Compound & Symmetry & Functional & Result \\
\hline
SnSi4O9 & C2 & DFT (r2SCAN) & directional harmonic mean hole mass ⟨1/m_h*⟩⁻¹ 2.972 m_e \\
ordered ZnS0.25Se0.75 & Pmm2, No. 25 & DFT (r2SCAN) & directional harmonic mean hole mass ⟨1/m_h*⟩⁻¹ 0.344 m_e; VRH shear modulus G 31.41 GPa; E_VRH 81.70 GPa; isotropic Poisson ratio (VRH) 0.300; polycrystalline longitudinal sound velocity 4.680 km s⁻¹ \\